Calculated properties

Task: estimate the r2SCAN+rVV10 result for the reaction Si2H6(g) → Si2H5* + H* (dissociative adsorption) at the two atoms of one dimer (bare Si and bare Si) on clean Si(001)-(2×1) surface with a nearby P atom in the nearest equivalent top site without a bond to the reaction site (A = 2.36 nm² per surface cell).
Answer: Si-Si distance at the transition state (a bond that the reaction forms) 2.95 Å, H-Si distance at the transition state (a bond that the reaction forms) 1.62 Å, Si-H distance at the transition state (a bond that the reaction breaks) 1.69 Å and lower bound on the transition state's imaginary frequency 142 cm-1

Q: What does r2SCAN on r2SCAN+rVV10 geometries give for a surface W atom (bonded to 10 W, and to O and C of the adsorbate; level with the adsorbate-free surface's top heavy atom) beside reacted CoCp(CO)2 (split into C6H5CoO (on W) and CO (on W)) on pristine W(110) (surface coverage 0.88 nm⁻²) (remark: other products may be lower)?
A: The Bader charge of W (ground state) is 0.37 e and the Bader charge of W (with the core hole, counting its charge) is -0.19 e.

Task: estimate the r2SCAN+rVV10 result for the etch step (*O)SiF3 + COF2(g) → *OCOF + SiF4(g) (COF2 breaking the last Si-O back bond; once the site has reacted with 1 HF) on low-quartz SiO2 (0001) surface capped with F at 9.7 atoms per nm² (simulation cell of 1.44 nm²).
Answer: length of the new O-C bond in the product 1.31 Å

Q: What does r2SCAN meta-GGA give for an O vacancy near the interface of amorphous SiO2 on amorphous InGaZnO4 (0.7 Å into the amorphous InGaZnO4 from interface 2, total charge +1, reaction: H in the O vacancy → the vacancy + H on a nearby anion) (remark: one path at one site in one model; the reactants have a lower arrangement; not checked against measurements)?
A: The forward barrier is 1.27 eV.

Task: estimate the ωB97X-D3(BJ) result for gaseous SiH3(tBu)⁺ (doublet, cation of: (tert-butyl)silane).
Answer: Si-H distance (center to ligand) 1.472 Å, Si-C distance (center to ligand) 2.145 Å, C-Si-H angle 102 degrees and H-Si-H angle 116 degrees

Q: What does HSE06 on r2SCAN geometries give for an In atom (bonded to 5 O; 3.72 Å from the defect) at an O vacancy holding one H (charge +1; as H on metal; the missing O was bonded to 4 In; nearest metals In at 2.1 Å, In at 2.2 Å, In at 2.3 Å, In at 3.0 Å and Ga at 3.3 Å) in amorphous In-Ga oxide (In:Ga = 3:1) (remark: such values missed their lab check, which had only other elements; a learned potential made the glass)?
A: The quadrupole coupling C_Q of ¹¹⁵In is -240 MHz.

Q: What does LAK + Landauer transport give for the Σ11 (113) symmetric tilt grain boundary about the [1-10] axis in fluorite CoSi2, with Mg substituting for Si (GB solute coverage = 2.13 atoms nm⁻²) (remark: the same calculation in r2SCAN missed its lab check on pure metals' clean boundaries; may not be converged)?
A: The specific resistance added to the clean boundary's is -0.57 fΩ m², the specific resistance is 1.49 fΩ m², the mean electron reflection probability is 54.3 % and the Landauer conductance per area is 0.3641 ×10¹⁵ S/m².

Task: estimate the PBE0-D3(BJ)/SMD//B3LYP-D4 result for the aqueous-phase reaction between Si(OH)3(CH2CH3) and H2O forming CH3(CH3) and Si(OH)4 (undissociated solutes at 1 mol L⁻¹ in pure water, no explicit solvent molecules) (remark: checked against only a few measurements).
Answer: Gibbs energy of reaction at 25 °C -101.6 kJ/mol